DFT results

| Crystal | Symmetry | Case | experiment | Method | Result |
|---|---|---|---|---|---|
| VCrSe2 | C2/m | +1% biaxial strain in the (001) plane | - | PBE | average DOS within approximately ±0.4 eV of the Fermi level 0.625 states/eV per atom; maximum atom-resolved spin moment 3.415 μ_B; strain energy per atom 0.959 meV/atom; avg. in-plane stress (+ = tension) 0.934 GPa |
| NiCo₃Si₈ | I4/mmm | - | - | PBE | average DOS within approximately ±0.4 eV of the Fermi level 0.262 states/eV per atom |
| PdSb₂ | Pa3̄ | - | - | PBE | average DOS within approximately ±0.4 eV of the Fermi level 0.374 states/eV per atom |
| Au₆SbAsO₈ | P23 | - | - | PBEsol | average DOS within approximately ±0.4 eV of the Fermi level 0.419 states/eV per atom |
| Zr₂SeTe₃ | P3m1 | +2.4% uniaxial deformation along [11̄00], cell otherwise fixed | - | LDA | average DOS within approximately ±0.4 eV of the Fermi level 0.429 states/eV per atom |
| Sn₄CuFe₆ | R3̄m | at 20 gigapascals | - | LDA | average DOS within approximately ±0.4 eV of the Fermi level 0.801 states/eV per atom; degree of spin polarisation around E_F -40.68 %; maximum atom-resolved spin moment 1.670 μ_B |
| PtMg₂ | P6₂22 | biaxial ε_∥ = -2%, (101̄0) plane | - | r2SCAN | average DOS within approximately ±0.4 eV of the Fermi level 0.321 states/eV per atom; strain energy per atom 8.092 meV/atom; avg. in-plane stress (+ = tension) -3.604 GPa |
| Ni₃RuSi₈ | Cmmm | biaxial ε_∥ = +1%, (001) plane | - | LAK | average DOS within approximately ±0.4 eV of the Fermi level 0.205 states/eV per atom |
| InSb | Pmmn | - | - | PBEsol | average DOS within approximately ±0.4 eV of the Fermi level 0.565 states/eV per atom |
| CsCl-type HgMn | Pm-3m | +1% uniaxial strain along [001] | unstrained HgMn (Pm-3m): ordered moment = 3.7 μB (powder, for Mn, neutron diffraction) | PBEsol | average DOS within approximately ±0.4 eV of the Fermi level 0.587 states/eV per atom; maximum atom-resolved spin moment 3.549 μ_B; strain energy per atom -0.043 meV/atom; longitudinal stress in uniaxial tension (+) or compression (−) -0.042 GPa |
| Ti₂SiGe₃ | C222₁ | - | - | r2SCAN | average DOS within approximately ±0.4 eV of the Fermi level 0.332 states/eV per atom; energy relative to the C2 ordering -5.746 meV/atom |
| In3NAsSb | P3m1 | +0.8% biaxial strain in the (0001) plane | - | PBEsol | average DOS within approximately ±0.4 eV of the Fermi level 0.149 states/eV per atom; strain energy per atom 1.032 meV/atom; avg. in-plane stress (+ = tension) 0.757 GPa |